## KB3O5 (P1), without spin polarization
r²SCAN+rVV10 results
shear modulus: 29.9 GPa
Young's modulus: 79.6 GPa

## Pd2HgSb2 (Pmmn), without spin polarization
r²SCAN+rVV10 results
volume: 21.5 Å³ per atom

## TlSrI3 (Pnma)
hybrid DFT (HSE06) results
calculated least direct gap: 3.57 eV

## Pb2MnF6 (C2/m)
DFT (r2SCAN) results
net magnetic moment: 0.00 μB per atom

## CsSnVSe4 (P-1)
r²SCAN+rVV10 results
net magnetic moment: 0.00 μB per atom

## Mn3Fe2O2F8 (P2_1/c)
r²SCAN+U results
volume: 12.2 Å³ per atom

## LuHBr (R-3m)
DFT (PBE) results
density: 6.71 g/cm³
energy above competing phases: -17 meV/atom
cohesive energy: 3.78 eV/atom
states at Fermi level: 0.14 per eV per atom

## LiCuBe4 (P6_3mc)
DFT (r2SCAN) results
volume: 9.2 Å³ per atom

## K2PtC2 (P-3m1)
DD-r²SCANH with spin-orbit coupling results
calculated band gap: 1.45 eV

## KGd4O2N3 (R-3m)
DFT (r2SCAN) results
density: 7.76 g/cm³
energy above competing phases: 1 meV/atom
cohesive energy: 5.93 eV/atom
states at Fermi level: 0.01 per eV per atom

## Rb2Te (P6_222)
r²SCAN+rVV10 results
volume: 41.4 Å³ per atom

## Ag2MnCl4 (P-42m)
PBEsol+DMFT at 600 K, paramagnetic results
largest instantaneous local moment along one axis by DMFT: 4.86 μB
paramagnet's largest lasting local moment along one axis by DMFT: 4.8 μB
gap of the paramagnet by DMFT: 2.8 eV

## ZnCoW2O8 (P2)
r²SCAN+U results
calculated band gap: 2.98 eV

## MgCoMnF6 (P4_2nm)
r²SCAN+U results
formation energy: -3.05 eV per atom

## Ta4Ni2N (Fd-3m)
DFT (r2SCAN) results
formation energy: -0.68 eV per atom

## AgTi3Te6 (P-31m)
r²SCAN+rVV10 results
formation energy: -0.71 eV per atom

## Lu6CoI12 (R-3)
r²SCAN+U+rVV10 results
calculated least direct gap: 1.21 eV

## LiSrAlSb2 (P3m1)
r²SCAN+rVV10 results
formation energy: -0.76 eV per atom

## AgFeOF2 (F222)
r²SCAN+U results
largest atomic moment: 3.84 μB
magnetisation: 0.00 T
lead of parallel spins over the best other order: -113.5 meV per magnetic atom

## CaHfO2(OH)2 (P2_12_12)
r²SCAN+rVV10 results
formation energy: -2.71 eV per atom

## NbV2 (Fd-3m)
DFT (PBE) results
density: 7.07 g/cm³
energy above competing phases: 13 meV/atom
cohesive energy: 5.96 eV/atom
states at Fermi level: 1.91 per eV per atom

## Cs2SrSn4 (P6_3mc)
DFT (PBE) results
net magnetic moment: 0.00 μB per atom

## K2Si2O5 (Cccm)
DFT (r2SCAN) results
density: 2.39 g/cm³
energy above competing phases: 36 meV/atom
cohesive energy: 5.50 eV/atom
experiment: K2Si2O5 (phase not stated): density 2.456 g/cm³ (298 K)

## YbSbO4 (I4_1md)
hybrid DFT (HSE06) results
volume: 12.9 Å³ per atom

## MgCdSiS4 (I-4)
DFT (r2SCAN) results
formation energy: -1.01 eV per atom

## LiLu2NbO6 (R3)
r²SCANh results
calculated band gap: 5.40 eV

## DyB3O6 (C2/c)
hybrid DFT (HSE06) results
remark: 4f levels left out
calculated least direct gap: 7.81 eV

## Na3Ru4P4 (I4/mmm)
DFT (r2SCAN) results
formation energy: -0.70 eV per atom

## MgSnN2 (R-3m)
DFT (r2SCAN) results
volume: 11.2 Å³ per atom

## La2MnVO6 (R-3)
r²SCAN+U results
formation energy: -3.13 eV per atom

## Li3LaSb2 (P-3m1)
r²SCAN+rVV10 results
volume: 22.9 Å³ per atom

## Mn2Pt3(CN)6 (P-31m)
DFT (r2SCAN) results
largest atomic moment: 4.16 μB
magnetisation: 0.00 T
size of the spin polarisation at Fermi level: 0.0 %
lead of parallel spins over the best other order: -13.4 meV per magnetic atom